Computed values

At the r2SCAN ΔSCF on r2SCAN+rVV10 geometries level, a Hf atom (in Cl3Hf; bonded to 3 Cl, and to 3 O of the surface) of reacted HfCl4 (split into Cl3Hf (on Hf and O) and Cl (on Hf)) on hydroxylated (-111) surface of monoclinic HfO<sub>2</sub> with 2.3 terminal and 2.3 bridging OH groups per nm² (areal coverage of 0.76 per square nanometer) (remark: its lab check passed, but had no case like this; its calibration, in a metal, may not carry over; other products may be lower; less sure for a transition metal in a compound) shows a binding energy E<sub>b</sub> of the hafnium 4f7/2 level with respect to the vacuum level of the surface without adsorbates (calibrated to one measured line) of 21.92 eV.